{"compound": "a-SiO₂ surface at a coverage of 4.1 OH/nm²", "system": "band of the C-H stretch of CH2 bonded to C and N (the higher in wavenumber of 2 such; one mode per cell) at the reacting site before the step O-H* + O-Hf(NEtMe)3* → (O)2Hf(NEtMe)2* + HNEtMe (earlier: Hf(NEtMe)4 binds at O-H and loses NEtMe as HNEtMe), computational cell 1.5 nm² in area", "method": "PBEsol", "remark": "not checked against measurements; one small patch, and a learned potential made the glass; rough, from few k-points", "in-plane IR intensity per cell (x + y) [km/mol]": 0.4}
{"compound": "otherwise clean Si(001)-2×1", "system": "band of the bend of GeH bonded to three Si (4 modes per cell) at the reacting site before the step H* + H* → H2(g) (at neighbouring atoms of two dimers in one row (Ge-H and Ge-H)), 2.4 nm² cell", "method": "PBEsol", "remark": "not checked against measurements; rough, from few k-points", "in-plane IR intensity per cell (x + y) [km/mol]": 1200}
{"compound": "bare β-Si3N4(0001)", "system": "band of the C-C stretch of CH3 bonded to C (mixed with the rock of CH3 bonded to C; N-C stretch of CH3 bonded to N; the higher in wavenumber of 2 such; one mode per cell) at the reacting site after the step Hf(NEtMe)4 → Hf(NEtMe)3* + NEtMe*, 1.5 nm² cell", "method": "r2SCAN+rVV10", "remark": "not checked against measurements; the product may have lower forms", "absolute IR intensity A per cell (E-field perpendicular to the surface) [km/mol]": 0.6}
{"compound": "hydroxylated m-HfO₂(1̄11) (2.3 terminal OH and 2.3 μ-OH per nm²)", "system": "band of the O-H stretch of hydrogen-bonded OH bonded to two Hf (the highest in wavenumber of 3 such; one mode per cell) at the reacting site after the step (O)2HfCl2* + H2O → (O)2HfCl(OH)* + HCl (earlier: HfCl4 binds at O-H and loses Cl as HCl, then the grafted group loses Cl as HCl to another O-H), computational cell 1.3 nm² in area", "method": "rev-vdW-DF2", "remark": "not checked against measurements; the product may have lower forms", "absolute IR intensity A per cell (E-field perpendicular to the surface) [km/mol]": 16}
{"compound": "hydroxylated α-Al₂O₃(11̄02) slab bearing 4.1 terminal and 4.1 bridged OH per square nanometer of surface", "system": "band of the bend of OH bonded to three Al (the lower in wavenumber of 2 such; 5 modes per cell), computational cell 1.2 nm² in area", "method": "r2SCAN+rVV10", "remark": "not checked against measurements", "absolute IR intensity A per cell (E-field perpendicular to the surface) [km/mol]": 57}